First-principles data

ordered Rb0.2K0.8F, (110) film, about 11 Å thick ({321} on the underlying cubic axes)
functional: DFT-PBEsol
electron affinity: 1.00 eV

ZrO2 (zirconia) in No. 12, (001) facet, 13.0 Å film
functional: HISS+SOC
electron affinity: 3.25 eV
experimental value: ZrO2 (phase not stated): electron affinity = 2.4 eV

HoH2O2Cl in No. 11, (010) facet, 5.4 Å film
functional: DFT-PBEsol
electron affinity: 5.49 eV

Ag2GeS3 in No. 9, (010) facet, 18.1 Å film
functional: DFT-PBEsol
electron affinity: 4.92 eV

MgPb3S4 in R-3m, (11-20) surface, 10.1 Å film
functional: DFT-HSE06
electron affinity: 3.74 eV

HfSn2PtSe8 in No. 8, sheet, 1 layer
functional: HLE17
electron affinity: 6.19 eV

Pb3S2Se in No. 71, (001) facet, 12.7 Å film
functional: DFT (LDA)
electron affinity: 3.79 eV

Cd3SSe2 in No. 186, (10-10) facet, 7.3 Å film
functional: DFT-r2SCAN
electron affinity: 4.20 eV

GaAlNSb in Cc, (010) surface, 7.5 Å film
functional: optB88-vdW
electron affinity: 4.04 eV

Rb2TeCl2Br4 in No. 87, (101) facet, 6.1 Å film
functional: HSEsol+SOC
electron affinity: 3.74 eV

BaMgS2, (001) film, about 9 Å thick (on the ordered crystal's own axes)
functional: DFT-r2SCAN
electron affinity: 1.89 eV

InAl3P2Sb2 in P3m1, (11-20) surface, 8.3 Å film
functional: DFT (LDA)
electron affinity: 4.04 eV

BaCaZnAs2 in No. 36, (110) facet, 8.4 Å film
functional: DFT-PBEsol
electron affinity: 1.91 eV

LiYPo2 in R-3m, (11-20) surface, 13.1 Å film
functional: r2SCAN+SOC
electron affinity: 3.47 eV

Sn2TeS6 in No. 162, sheet, 2 layers
functional: rev-vdW-DF2
electron affinity: 5.15 eV

LaCu2F6 in C2/m, (110) surface, 3.7 Å film
functional: DFT-r2SCAN
electron affinity: 4.68 eV